Computed values

At the r2SCAN meta-GGA level, CoNiP [F-43m] (remark: metallic, and in good metals electrons carry most of the heat) shows a Pugh's ratio B/G of 2.01, a longitudinal wave speed cL of 6.82 km/s, a transverse sound velocity of 3.73 km/s, an average sound velocity of 4.16 km/s, a θD of 550 K and a glass limit of κ_lat of 1.6 W/m·K.
According to r2SCAN meta-GGA, Pd7ZnSb2Te2 [I4/mmm] has a density of states at the Fermi level of 0.37 per eV per atom.